Simulation summary

* Fe4RuSi5 (space group Pmma), spin-orbit: if heavy: linear response in r²SCAN r2SCAN electron-phonon coupling constant λ including any spin-orbit correction 0.08
* Zr3Zn (space group P4/mmm), spin-orbit: if heavy: linear response in r²SCAN r2SCAN electron-phonon coupling constant λ including any spin-orbit correction 0.75
* Nd2MgO3 (space group Immm), spin-orbit: if heavy: linear response in r²SCAN r2SCAN electron-phonon coupling constant λ including any spin-orbit correction 0.32
* YRu3B2 (space group P6/mmm), spin-orbit: if heavy: linear response in r²SCAN r2SCAN electron-phonon coupling constant λ including any spin-orbit correction 0.67
* cubic TiAl3, spin-orbit: if heavy: linear response in r²SCAN r2SCAN electron-phonon coupling constant λ including any spin-orbit correction 0.33
* Sc3AlN2 (space group P63/mmc): linear response in r²SCAN r2SCAN electron-phonon coupling constant λ including any spin-orbit correction 0.48
* RbCrN2 (space group Fd-3m), spin-orbit: if heavy: linear response in r²SCAN r2SCAN electron-phonon coupling constant λ including any spin-orbit correction 0.55
* Al2B (space group P-3m1), spin-orbit: if heavy: linear response in r²SCAN r2SCAN electron-phonon coupling constant λ including any spin-orbit correction 0.47
* Mg3B5C (space group P-6m2), spin-orbit: if heavy: linear response in r²SCAN r2SCAN electron-phonon coupling constant λ including any spin-orbit correction 0.50
* V4C3 (space group Cmmm), spin-orbit: if heavy: linear response in r²SCAN r2SCAN electron-phonon coupling constant λ including any spin-orbit correction 0.49
* TiVC2 (space group Pmmn), spin-orbit: if heavy: linear response in r²SCAN r2SCAN electron-phonon coupling constant λ including any spin-orbit correction 0.80